Task: estimate the r2SCAN+rVV10 result for a (10-2)-oriented surface of monoclinic AlAg11GdAs3Se16 (Pm, no. 6) (remark: perhaps lowered by a distortion).
Answer: γ_surf 0.39 J/m²

Task: estimate the r²SCAN result for CaAl2Te3S (R3m).
Answer: ρ 3.85 g/cm^3 and cohesive energy of the solid 3.79 eV atom⁻¹

Task: estimate the r2SCAN+rVV10 result for Tl2WO4 (P-1).
Answer: ρ 8.39 g/cm^3, energy above the convex hull of competing phases -6 meV/atom and cohesive energy of the solid 5.23 eV atom⁻¹
In the lab, Tl2WO4 (hexagonal) shows a density of 7.854 g/cm³.

Task: estimate the r2SCAN+rVV10 result for tetragonal Sc2CsGe2 (I4/mmm, no. 139).
Answer: formation energy from the elements -0.35 eV atom⁻¹